Calculated properties

LAK on r²SCAN geometries predicts that an O atom (bonded to 1 Ga and 2 Zn; 2.68 Å from the defect) at an O vacancy holding one H (charge -1; as H on metal; the missing O was bonded to 3 In; nearest metals In at 1.6 Å, In at 1.9 Å, In at 2.1 Å, Zn at 3.0 Å and Zn at 3.3 Å) in amorphous InGaZnO4 of low density (4.75 g/cm³) (remark: such values missed their lab check; a learned potential made the glass; it may ionize in a larger cell; metals trap two of the electrons, and in HSE06 such forms are almost never as stable as charge +1; the sign means little, as η is near 1) has a ¹⁷O C_Q of 4.32 MHz.